Computed values

PBE0-D3(BJ)//ωB97X-D3(BJ) run on the product complex of the gas-phase protolysis SiF(OCH3)3 + CH3OH → Si(OCH3)4 + HF, singlet (remark: not checked against measurements) finished: enthalpy at 298 K relative to the separated reactants = -2.9 kJ/mol
PW6B95-D3(BJ)//ωB97X-D3(BJ) run on the reactant complex of the gas-phase protolysis WHCp2(OH) + H2O → WCp2(OH)2 + H2, singlet (remark: not checked against measurements) finished: enthalpy at 298 K relative to the separated reactants = -41.1 kJ/mol
r2SCAN-D4//ωB97X-D3(BJ) run on reactant complex of the gas-phase protolysis Al(CH3CH(CH3)O)(CH3)(OH) + H2O → Al(CH3CH(CH3)O)(OH)2 + CH4, spin-zero state (remark: not checked against measurements) finished: enthalpy at 298 K relative to the separated reactants = -76.9 kJ/mol
r2SCAN-D4//ωB97X-D3(BJ) run on the product complex of the gas-phase protolysis Sc(Me-amd)Cp2 + HCl → ScCp2Cl + HMe-amd, singlet; HMe-amd: N,N'-dimethylacetamidine, Me-amd: N,N'-dimethylacetamidinate (remark: not checked against measurements) finished: enthalpy at 298 K relative to the separated reactants = -136.1 kJ/mol
PW6B95-D3(BJ)//ωB97X-D3(BJ) run on prereaction complex for gas-phase formation of BBr₂SCH₃ and HBr from BBr₃ and CH₃SH by protonolysis, spin-zero state (remark: not checked against measurements) finished: enthalpy at 298 K relative to the separated reactants = -45.8 kJ/mol
PW6B95-D3(BJ)//ωB97X-D3(BJ) run on the reactant complex of the gas-phase addition Mo((CH3)3CN)2(N(CH3)2)2 + BH3 → MoH(BH2NC(CH3)3)((CH3)3CN)(N(CH3)2)2, singlet (remark: not checked against measurements) finished: enthalpy at 298 K relative to the separated reactants = -168.6 kJ/mol
PBE0-D3(BJ)//ωB97X-D3(BJ) run on product complex of the gas-phase ligand exchange Mo((CH3)3CN)2(N(CH3)2)2 + AlH3 → MoH((CH3)3CN)2(N(CH3)2) + AlH2(N(CH3)2), spin-zero state (remark: not checked against measurements) finished: enthalpy at 298 K relative to the separated reactants = -208.3 kJ/mol
r2SCAN-D4//ωB97X-D3(BJ) run on complex formed between MoI₄ and SiCl₃ prior to the gas-phase abstraction yielding MoI₃ and SiCl₃I, quartet electronic state (remark: not checked against measurements) finished: enthalpy at 298 K relative to the separated reactants = -44.3 kJ/mol
PW6B95-D3(BJ)//ωB97X-D3(BJ) run on pre-reactive complex for the silylation reaction MoI₄ + SiH₂Cl₂ → Mo(SiHCl₂)I₃ + HI in the gas phase, multiplicity = 3 (remark: not checked against measurements) finished: enthalpy at 298 K relative to the separated reactants = -16.4 kJ/mol
PW6B95-D3(BJ)//ωB97X-D3(BJ) run on the reactant complex of the gas-phase protolysis TaBr5 + CH3SH → Ta(CH3S)Br4 + HBr, singlet (remark: not checked against measurements) finished: enthalpy at 298 K relative to the separated reactants = -76.5 kJ/mol
PW6B95-D3(BJ)//ωB97X-D3(BJ) run on the reactant complex of the gas-phase protolysis InF3 + CH3CH(CH3)OH → In(CH3CH(CH3)O)F2 + HF, singlet (remark: not checked against measurements) finished: enthalpy at 298 K relative to the separated reactants = -118.0 kJ/mol
ωB97M-V//ωB97X-D3(BJ) run on reactant complex of the gas-phase ligand exchange Co(tmeda)Cl2 + SiH3N(CH3)2 → Co(N(CH3)2)(tmeda)Cl + SiH3Cl, quartet; tmeda: tetramethylethylenediamine (remark: not checked against measurements) finished: enthalpy at 298 K relative to the separated reactants = -39.5 kJ/mol
ωB97M-V//ωB97X-D3(BJ) run on the reactant complex of the gas-phase protolysis WO2Cl2 + HN(CH3)2 → WO2(N(CH3)2)Cl + HCl, singlet (remark: not checked against measurements) finished: enthalpy at 298 K relative to the separated reactants = -106.6 kJ/mol
ωB97M-V//ωB97X-D3(BJ) run on reactant complex of the gas-phase protolysis Co(acac)2 + CH3OH → Co(CH3O)(acac) + Hacac, quartet; Hacac: acetylacetone (enol), acac: acetylacetonate (remark: not checked against measurements) finished: enthalpy at 298 K relative to the separated reactants = -33.8 kJ/mol
r2SCAN-D4//ωB97X-D3(BJ) run on reactant complex of the gas-phase abstraction Ni(tmeda)Cl2 + Cl → Ni(CH3N(CH2)CH2CH2N(CH3)CH3)Cl2 + HCl, doublet; tmeda: tetramethylethylenediamine (remark: not checked against measurements; spin-contaminated) finished: enthalpy at 298 K relative to the separated reactants = -146.0 kJ/mol
PW6B95-D3(BJ)//ωB97X-D3(BJ) run on product complex for the gas-phase ligand-exchange reaction RuF₅ + SiCl₄ → RuClF₄ + SiCl₃F, quartet electronic state (remark: not checked against measurements) finished: enthalpy at 298 K relative to the separated reactants = -158.1 kJ/mol
ωB97M-V//ωB97X-D3(BJ) run on reactant complex of the gas-phase abstraction Ir(cod)Cp + H → Ir(cyclo[CH2CH2CHCHCH2CHCHCH])Cp + H2, doublet; cod: 1,5-cyclooctadiene (remark: not checked against measurements) finished: enthalpy at 298 K relative to the separated reactants = -62.4 kJ/mol
PBE0-D3(BJ)//ωB97X-D3(BJ) run on precursor complex in the gas-phase ligand metathesis of WH₂F₄ with AlH₃ giving WH₃F₃ and AlH₂F, spin-zero state (remark: not checked against measurements) finished: enthalpy at 298 K relative to the separated reactants = -118.1 kJ/mol
PW6B95-D3(BJ)//ωB97X-D3(BJ) run on reactant complex of the gas-phase protolysis CoCl₂ + (CH₃)₂NNH₂ → Co(CH₃N(CH₃)NH)Cl + HCl, quartet electronic state (remark: not checked against measurements) finished: enthalpy at 298 K relative to the separated reactants = -127.8 kJ/mol
PW6B95-D3(BJ)//ωB97X-D3(BJ) run on reactant complex of the gas-phase abstraction Rh(EtCp)(CO)2 + OH → Rh(cyclo[C(CH2CH2)CHCHCHCH])(CO)2 + H2O, S = 1/2 (remark: not checked against measurements) finished: enthalpy at 298 K relative to the separated reactants = -72.6 kJ/mol
PW6B95-D3(BJ)//ωB97X-D3(BJ) run on complex formed between Nb(CH₃)₃Cl₂ and CH₃ prior to the gas-phase abstraction yielding Nb(CH₃)₃Cl and CH₃Cl, S = 1/2 (remark: not checked against measurements) finished: enthalpy at 298 K relative to the separated reactants = -2.3 kJ/mol
ωB97M-V//ωB97X-D3(BJ) run on product complex of the gas-phase ligand exchange Rh(EtCp)(cod) + AlH3 → RhH(cod) + AlH2(EtCp), singlet; cod: 1,5-cyclooctadiene (remark: not checked against measurements) finished: enthalpy at 298 K relative to the separated reactants = -86.8 kJ/mol
ωB97M-V//ωB97X-D3(BJ) run on exit-channel complex of the protolysis TaH(CH₃O)₄(g) + H₂(g) → TaH₂(CH₃O)₃(g) + CH₃OH(g), spin-zero state (remark: not checked against measurements) finished: enthalpy at 298 K relative to the separated reactants = 80.9 kJ/mol
PW6B95-D3(BJ)//ωB97X-D3(BJ) run on the product complex of the gas-phase silylation MoH2Cp2 + Si2Cl6 → MoH(SiCl3)Cp2 + SiHCl3, singlet (remark: not checked against measurements) finished: enthalpy at 298 K relative to the separated reactants = -121.5 kJ/mol